{"formula": "monoclinic W2TaSi6", "sg": "C2/m, monoclinic", "case": "(100) facet, 15.8 Å thick layer", "xc": "r2SCAN+SOC", "remark": "doubtful: it includes the strain energy of another functional's geometry", "surface energy σ [J m-2]": 2.42}
{"formula": "Mo2CSi", "sg": "Pmn21", "case": "(100) surface, 6.0 Å film", "xc": "SevenNet-0 (machine-learned potential)", "surface energy σ [J m-2]": 2.35}
{"formula": "rhombohedral In4NP2As", "sg": "R3m, rhombohedral", "case": "(11-20) facet, 8.2 Å thick layer", "xc": "DFT (PBE)", "surface energy σ [J m-2]": 0.37}
{"formula": "wurtzite GaSb", "sg": "P63mc", "case": "(10-10) surface, 11.2 Å film", "xc": "PET-OMAD-S (machine-learned potential)", "surface energy σ [J m-2]": 0.45}
{"formula": "monoclinic Ni2Mo2W", "sg": "C2/m, monoclinic", "case": "(100) facet, 4.0 Å thick layer", "xc": "DFT (PBE)", "surface energy σ [J m-2]": 2.59}
{"formula": "monoclinic NiCoSi2", "sg": "P2_1, monoclinic", "case": "(100) facet, 13.4 Å thick layer", "xc": "PET-OMAD-S (machine-learned potential)", "surface energy σ [J m-2]": 1.98}
{"formula": "trigonal HgZnSTe", "sg": "P3m1, trigonal", "case": "(11-20) facet, 4.3 Å thick layer", "xc": "PET-OMat-S (machine-learned potential)", "surface energy σ [J m-2]": 0.12}
{"formula": "trigonal GaIn2P3", "sg": "P3m1, trigonal", "case": "(11-20) facet, 8.1 Å thick layer", "xc": "optB88-vdW", "remark": "doubtful: it includes the strain energy of another functional's geometry", "surface energy σ [J m-2]": 0.75}
{"formula": "cubic ruthenium", "sg": "Fm-3m, cubic", "case": "(001) facet, 9.5 Å thick layer", "xc": "PET-OMat-S (machine-learned potential)", "surface energy σ [J m-2]": 3.01}
{"formula": "CsRbCu2O4", "sg": "Amm2", "case": "(010) surface, 10.2 Å film", "xc": "rSCAN", "remark": "doubtful: it includes the strain energy of another functional's geometry", "surface energy σ [J m-2]": 0.21}
{"formula": "NaCl-type cesium chloride", "case": "(110) facet, 17.5 Å thick layer", "xc": "PET-OMat-S+D3(BJ) (machine-learned potential)", "surface energy σ [J m-2]": 0.26}
{"formula": "monoclinic AlGaInN3", "sg": "P2_1, monoclinic", "case": "(001) facet, 14.6 Å thick layer", "xc": "DFT-LDA", "surface energy σ [J m-2]": 2.21}